Calculated properties

crystal	symmetry	functional	remark	formation energy from the elements [eV/atom]
HfZnAl2	I4/mmm, no. 139	SevenNet-l3i5 (machine-learned potential)	-	-0.30
molybdenum diarsenide	Pa-3, no. 205	DFT-PBEsol	-	0.39
inverse spinel Mg2SnO4	Imma	MACE-MPA-0 (machine-learned potential)	-	-2.42
Mg2CdSc6Zn3	Cmmm	DFT-PBEsol	-	-0.26
GaAlBAs3	Imm2, no. 44	LAK	-	-0.20
TiVCr4	F-43m, no. 216	DFT-r2SCAN	-	0.14
CdInGaSe2Te2	C2	PET-MAD-S 1.6 (machine-learned potential)	-	-0.62
SrNi2In2	I4/mmm	DFT (LDA)	-	-0.24
ZnYAl4	P-3m1, no. 164	DFT-r2SCAN	-	-0.17
Ca2CoNi2	C2/m, no. 12	PET-OMat-S (machine-learned potential)	not the ground state	-0.05
GePb3	I-42d	MACE-MPA-0 (machine-learned potential)	-	0.28
HfTaAlC	P-6m2, no. 187	DFT-r2SCAN	-	-0.72
ordered Sn2.5Ge0.5C2	Cm, no. 8	DFT-HSE06	-	0.77
La3AlS	Pm-3m, no. 221	DFT-r2SCAN	-	-0.92
VAl	R-3m, no. 166	PET-MAD-S 1.6 (machine-learned potential)	-	-0.10
Na2HgSiS3Se	Cm	DFT-HSE06	-	-0.84
ZrTaB4	Immm, no. 71	MS-B86bl	-	-0.84
Sr2WCO6	P-1	vdW-DF-cx	doubtful: it includes the strain energy of another functional's geometry	-1.82
Ge7C	Amm2, no. 38	DFT-HSE06	-	0.36
CdB2PbO6	R-3, no. 148	r²SCAN+rVV10	-	-1.94
RhAl3	Cmcm, no. 63	TPSS	-	-0.63
LiTlGeF6	P312, no. 149	DFT-PBEsol	-	-2.50
Ni2TaAl3	Cmmm	DFT-r2SCAN	-	-0.38
TiWPtAl5	Pmm2, no. 25	PET-OMat-S (machine-learned potential)	-	-0.42